* isolated neutral Co–Te atom pair, lowest electronic state found, relative to the separate atoms: scalar-relativistic r2SCAN (remark: not checked against measurements) interaction potential at an internuclear distance of 0.3 Å 8720.0 eV, interaction potential at an internuclear distance of 0.35 Å 5881.3 eV, interaction potential at an internuclear distance of 0.4 Å 4113.0 eV, interaction potential at an internuclear distance of 0.45 Å 2957.7 eV, interaction potential at an internuclear distance of 0.5 Å 2117.2 eV, interaction potential at an internuclear distance of 0.6 Å 1130.4 eV
* bare Cu(111) vs. methylated amorphous SiO2 standing in for SiOCH, σ(Si-CH3) = 2.8 nm⁻², σ(OH) = 1.4 nm⁻², initial uptake of RuO4 after the inhibitor hexafluoroacetylacetone (enol) (100 Pa; a full layer wherever it stays), precursor at 10 Pa: transition-state theory on rev-vdW-DF2//r2SCAN+rVV10 (no better than guessing on published processes) (remark: this method missed its lab check on sticking probabilities; first steps on ideal surfaces, not a film's selectivity; one patch of a glass that a learned potential made; the slab may have a lower form; this approach missed its lab check on selectivity; uptake on Cu(111) may be too high; uptake on SiOCH may be too low) decadic logarithm of the uptake rate ratio r(Cu(111))/r(SiOCH) at 150 °C 13.8, decadic logarithm of the uptake rate ratio r(Cu(111))/r(SiOCH) at 250 °C 11.9, decadic logarithm of the uptake rate ratio r(Cu(111))/r(SiOCH) at 350 °C 10.6
* bare TiN (100) substrate, surface Ti atom (bonded to 5 N, and to O of the adsorbate; 0.5 Å above the adsorbate-free surface's top heavy atom; one of 3 alike) beside reacted O3 (split into 3 × O (on Ti)), coverage 0.86 per nm²: RPBE ΔSCF on r2SCAN+rVV10 geometries (remark: its lab check passed, but had no case like this; other products may be lower) Ti 2p3/2 binding energy shift relative to the substrate peak 0.06 eV
* amorphous indium zinc oxide with an atomic In:Zn ratio of 1:3, O atom (bonded to 1 In and 3 Zn; 2.70 Å from the defect) at interstitial H (charge -1; as a hydroxyl; nearest metals Zn at 2.4 Å, Zn at 2.5 Å, Zn at 2.6 Å, Zn at 2.6 Å and Zn at 2.7 Å): r2SCAN meta-GGA (remark: such values missed their lab check; a learned potential made the glass; it may ionize in a larger cell; metals trap two of the electrons, and in HSE06 such forms are almost never as stable as charge +1) nuclear quadrupole coupling constant C_Q of ¹⁷O -1.62 MHz, quadrupolar asymmetry parameter η_Q 0.41
* amorphous Ga-Zn oxide (Ga:Zn = 5:1), Ga atom (neighbours O at 1.82, 1.84, 1.86 and 1.89 Å; nearest metal Ga at 2.84 Å; 2.54 Å from the defect) at interstitial H (charge 0; as H on metal; nearest metals Ga at 2.0 Å, Ga at 2.1 Å, Ga at 2.3 Å, Ga at 2.5 Å and Ga at 3.0 Å): LAK on r2SCAN geometries (remark: a learned potential made the glass; the isotropic part lacks core polarization; this form is never the stable one in HSE06) isotropic component of the ⁶⁹Ga hyperfine coupling tensor -36.3 MHz, principal hyperfine parameter A_ii(⁶⁹Ga), smallest by absolute value -35.0 MHz, principal ⁶⁹Ga hyperfine coupling constant of intermediate magnitude -35.1 MHz, ⁶⁹Ga hyperfine tensor eigenvalue of greatest magnitude -39.0 MHz
* W_Zr in a-Ru50Zr50, mean over sites: PBEsol on r2SCAN geometries (remark: the same calculation in r2SCAN missed its lab check; a learned potential made the glass; only 1 site gave a value; sites were chosen for an easy hop of the host's atom) Q − Q_self for the vacancy hop, with Zr as the self-diffusing atom (barrier difference less binding) 0.50 eV
* t-HfO2 (101) slab in vacuum (P42/nmc, 6 cation layers), indexed on a 3.6 × 3.6 × 5.2 Å cell, 1×2 cell, bare, doped with 2 La for Hf and 1 O vacancy per 89 Å² cell, dopants in the outermost cation layer: r2SCAN+rVV10 (remark: not checked against measurements; the doped film is only metastable) mean effective coordination number (ECoN) of La 6.85, mean lanthanum bond length ⟨d⟩ 2.452 Å, average net Bader charge per La atom 2.17 e, shortest interatomic distance d(La–La) 7.13 Å, closest La-to-O-vacancy distance 4.14 Å, average change in the vectors between bonded atoms far from any dopant 0.15 Å
* interstitial H in a non-crystalline In-Ga-Zn mixed oxide (In:Ga:Zn = 2:3:1 by moles of metal), mean over 5 sites with 1 Ga + 1 Zn around the site, Fermi level at the conduction band minimum, against ½H2: HSE06 hybrid DFT (remark: a learned potential made the glass; not checked against measurements) formation energy in charge state -1 (hydride configurations only for charge -1) 1.04 eV